Calculated properties

Task: estimate the HSE06 on r2SCAN geometries result for a Zn atom (bonded to 4 O; 3.07 Å from the defect) at an O vacancy (charge 0; the missing O was bonded to 2 Ga and 1 Zn; nearest metals Ga at 1.5 Å, Ga at 1.6 Å, Zn at 1.9 Å, Zn at 3.1 Å and Ga at 3.7 Å) in reduced-density amorphous InGaZnO<sub>4</sub> (ρ = 5.24 g cm⁻³) (remark: such values missed their lab check; a learned potential made the glass).
Answer: C_Q(⁶⁷Zn) 29.6 MHz

Task: estimate the LC-ωPBE-D3(BJ)/SMD//B3LYP-D4 result for Ge–Si bond cleavage in Ge(SiH<sub>3</sub>)F<sub>2</sub>-SiH<sub>3</sub> (a cluster model of SiGe) by F⁻ in aqueous solution (explicit solvation by 3 further H2O, 1 mol dm⁻³ etchant, by an associative mechanism) (remark: this method missed its lab check; in ωB97M-V/SMD it lies below a neighboring minimum, so is no barrier from that side).
Answer: Gibbs free energy of the fourth transition state (H transfer) relative to the separated reactants at 25 °C 139.4 kJ/mol

Task: estimate the optB88-vdW//rev-vdW-DF2 result for the dissociation of adsorbed CH<sub>3</sub>CH(CH<sub>3</sub>)OH into adsorbed CH<sub>3</sub>CH(CH<sub>2</sub>)OH and H on Cu(111) (remark: not checked against measurements).
Answer: ΔE<sub>rxn</sub> (species adsorbed separately) 0.88 eV

Task: estimate the transition-state theory on r2SCAN+rVV10 result for (benzene)(1,3-cyclohexadiene)ruthenium adsorbed on a full inhibitor layer of acetic acid (bound by AcOH + OH* → C2H3O2* + H2O; 3.4 per nm²), less one molecule per cell, on amorphous SiO2 with 4.1 OH per nm² (1.45 nm² cell) (remark: not checked against measurements; one patch of a glass that a learned potential made; the slab has a lower form; with estimated vibrations).
Answer: E<sub>a</sub>(molecular desorption, 250 °C) in the Arrhenius rate law 0.63 eV, log10 of the frequency factor for molecular desorption in s⁻¹ at 250 °C 17.9, log10 of the rate constant for non-dissociative desorption in s⁻¹ at 150 °C 10.4, log10 of the rate constant for non-dissociative desorption in s⁻¹ at 250 °C 11.8 and log10 of the rate constant for non-dissociative desorption in s⁻¹ at 350 °C 12.8

Q: What does HSE06//r2SCAN+rVV10 give for the reaction O(surface) + F2(g) → 2 F(surface) + 1/2 O2(g) on originally adsorbate-free amorphous HfO<sub>2</sub> following oxygen-to-fluorine exchange (7.5 O removed per nm², 2 F added per O removed) (simulation cell with a 1.20 nm² cross-section parallel to the surface) (remark: not checked against measurements; a rebuilt layer, which a real surface needn't reach; one patch of a glass that a learned potential made; the slab may be too thin)?
A: The cumulative average reaction energy up to this coverage, starting from zero is -4.89 eV.

Task: estimate the GGA-PBEsol result for orthorhombic Pca21 HfO<sub>2</sub> in which Ce occupies 12.5% of the cation sites as a cluster of neighbouring dopants (Hf<sub>28</sub>Ce<sub>4</sub>O<sub>64</sub> cell at its equilibrium lattice parameters).
Answer: ε<sub>r</sub>^S (static, mean) 25.2, static dielectric tensor component ε<sub>11</sub> at fixed strain, with 1 along the long axis a 22.2, constant-strain static dielectric constant, b-axis component 27.2 and polar-axis (c) static dielectric constant, strain-clamped 26.1

Q: What does r2SCAN with a full core hole give for an O atom (neighbours Ga at 1.87 Å (which has 4 O), Zn at 2.00 Å (4 O), In at 2.15 Å (5 O), In at 2.43 Å (6 O)) in a-In–Ga–Zn–O with cation ratio In:Ga:Zn = 5:1:3 (pristine structure from quench run 2, 1 eV line broadening, absolute energy scale set by the measured peak of ZnO) (remark: not checked against measurements; a learned potential made the glass)?
A: The O K-edge XAS peak cross-section (1st of 2 peaks) is 1.29 Mb and the O K-edge absorption cross section at the 2nd of 2 peaks is 0.32 Mb.

Task: estimate the r2SCAN-D4//ωB97X-D3(BJ) result for the gas-phase ion-pair formation e⁻ + BCl2(NHtBu) → BCl(NHtBu)⁺ + Cl⁻ + e⁻ (remark: not checked against measurements).
Answer: thermochemical reaction threshold ΔE(0 K) 7.74 eV

Task: estimate the ωB97M-V//ωB97X-D3(BJ) result for gaseous Al(OMe)3 (name: trimethoxoaluminium) (remark: the ion is at best metastable).
Answer: Al 3p contribution to the orbital occupied by the extra electron at the optimized anion geometry 34 %, Al 3s contribution to the orbital occupied by the extra electron at the optimized anion geometry 30 %, O 2p contribution to the orbital occupied by the extra electron at the optimized anion geometry 13 %, C 2p contribution to the orbital occupied by the extra electron at the optimized anion geometry 4 %, fraction of the relaxed anion's excess-electron orbital outside the occupied free-atom shells 14 % and rms radius of the anion orbital holding the extra electron after geometry relaxation 2.2 Å

Task: estimate the ωB97M-V with measured sublimation enthalpies result for the reaction Ru(dmbd)(CO)3(g) + 1/2 (CH3)3CNH2(g) → Ru(s) + 3/2 dmbd(g) + 3/2 CO2(g) + 1/2 HCN(g) (dmbd: 2,3-dimethylbutadiene) (remark: this method missed its lab check).
Answer: enthalpy of reaction at 298 K 0.30 eV

Q: What does transition-state theory on rev-vdW-DF2//r2SCAN+rVV10 give for the reaction B(CH3)3(g) → B(CH3)2* + CH3* (dissociative adsorption) at the two atoms of one dimer (bare Ge and bare Ge) on H/Ge(001)-(2×1), H-covered everywhere but the reaction site (cell cross-section 2.56 nm² parallel to the surface) (remark: r2SCAN+rVV10 missed its lab check on barriers)?
A: The decadic logarithm of the rate per available site in 1/s, from the gas phase over the barrier, at 1 Torr and 300 °C is -2.0, the decadic logarithm of the rate per available site in 1/s, from the gas phase over the barrier, at 1 Torr and 400 °C is -1.7, the decadic logarithm of the rate per available site in 1/s, from the gas phase over the barrier, at 1 Torr and 500 °C is -1.4, the base-10 logarithm of the rate constant (s⁻¹) at 300 °C, with the adsorbed state as the initial state is 5.8, the base-10 logarithm of the rate constant (s⁻¹) at 400 °C, with the adsorbed state as the initial state is 6.4 and the base-10 logarithm of the rate constant (s⁻¹) at 500 °C, with the adsorbed state as the initial state is 6.9.

Q: What does TASK on r2SCAN geometries give for 1.56 at.% Pb-substituted Ge (Fd-3m, impurity density 6.8×10²⁰ cm⁻³) (periodically repeated neutral dopants, lattice constants fixed at the undoped r2SCAN values, no SOC, L-point conduction band edge) (remark: not checked against measurements)?
A: The position of the Γ conduction-band minimum relative to E<sub>c</sub> before doping is -0.077 eV, the Gamma-valley energy shift with respect to the CB edge due to doping is 0.011 eV, the undoped-host conduction valley offset from the CBM at 0.81 along Γ→X is 0.439 eV and the change with doping in the height above the conduction band edge of the valley lying 0.81 of the way from Γ to X is -0.004 eV.

Q: What does r2SCAN+rVV10 give for V adatom on free-standing graphene with a divacancy having 4 edge C atoms substituted by N (at its adsorption site) (remark: this method missed its lab check)?
A: The out-of-plane distance from the center plane of the sheet is 0.51 Å.

Q: What does optB88-vdW//rev-vdW-DF2 give for Al(C<sub>2</sub>H<sub>5</sub>)F surface species on an Al<sub>3</sub>Ta(110) slab with aluminum termination (remark: the same calculation in rev-vdW-DF2 missed its lab check)?
A: The formation energy relative to Al(s), CH<sub>4</sub>(g), HF(g) and H<sub>2</sub>(g) is -1.20 eV.

Q: What does HSE06 ΔSCF give for an O atom (bonded to 2 Si at 1.65 to 1.66 Å with an angle of 139°; 2.6 Å from the defect's centre; 2.9 Å into the amorphous SiO2 from the Si0.75Ge0.25/SiO2 interface at the channel's upper face) at an O vacancy (charge 0; 2.2 Å into the amorphous SiO2 from the Si0.75Ge0.25/SiO2 interface at the channel's upper face) in a stack of HfO<sub>2</sub>/SiO<sub>2</sub>/Si<sub>0.75</sub>Ge<sub>0.25</sub>(001) (channel strained to Si) (remark: atoms' shifts narrowly missed their lab check; one small model of the interface; the alloy is an ordered stand-in)?
A: The O 1s BE shift vs. the mean BE inside defect-free a-SiO<sub>2</sub> on the channel's top surface is -0.37 eV.

Q: What does rev-vdW-DF2//r2SCAN+rVV10 give for the reaction [C4H9S]* + HfCl4 → Cl* + [C4H9S]HfCl3* at a full inhibitor layer of butanethiol (bound by BuSH → C4H9S* + ½ H2; 5.9 per nm²), less one molecule per cell, on bare Mo(110) (1.54 nm² cell) (remark: not checked against measurements)?
A: The reaction energy with the products still adsorbed, referenced to the separated reactants is -0.94 eV.